DFT results

BiAlO3 (P63/mmc, hexagonal)
functional: r²SCAN+rVV10
mh* (harmonic average over directions): 1.210 mₑ

HfZrTi2O8 (C222), -0.8% uniaxial strain along [001]
functional: PBEsol
remark: doubtful
mh* (harmonic average over directions): 2.588 mₑ

gamma-tin(II) fluoride, +1.5% uniaxial strain along [001]
functional: LDA
mh* (harmonic average over directions): 1.851 mₑ

ordered SrHf0.5Ti0.5O3 (P4/mmm, tetragonal)
functional: PBEsol
remark: doubtful
mh* (harmonic average over directions): 1.204 mₑ

GeBi4Te7 (P-3m1)
functional: LDA
mh* (harmonic average over directions): 0.079 mₑ

ordered MgS0.5Se0.5 (P4/mmm, tetragonal), -0.75% uniaxial strain along [110]
functional: PBEsol
mh* (harmonic average over directions): 0.406 mₑ
E(ε) − E(0): 0.431 meV per atom
axial stress under uniaxial loading (tensile positive): -0.960 GPa

ZrSnSSe3 (P3m1, trigonal), +1.2% biaxial strain in the (0001) plane
functional: r²SCAN+rVV10
mh* (harmonic average over directions): 0.700 mₑ
E(ε) − E(0): 3.321 meV per atom
mean biaxial stress (tension positive): 1.701 GPa

Be2PI (P3m1)
functional: LDA (VWN)
mh* (harmonic average over directions): 0.501 mₑ